DFT results

At the r²SCAN level, the recoil ejection of WF from the surface of F/W(110) at a coverage of 1.2 atoms/nm² (kick along the outward normal to the group WF as a whole with ligands that it shared with its neighbours, which has 10 W-W and 1 F-W bonds to the surface and whose W lies 1.62 Å below the highest atom, 0.85 nm² cell at 0 K) shows a ⟨d(W-W)⟩ to the surface before the kick of 2.91 Å, a F–W bond length to the surface before the recoil of 2.13 Å, a W-F bond length within the group before the kick of 2.13 Å, a net Bader charge on the group before the kick of -0.48 e, a pre-kick Bader charge of the kicked W of 0.22 e and an avg. Bader charge (bonded W neighbors, pre-kick) of 0.02 e.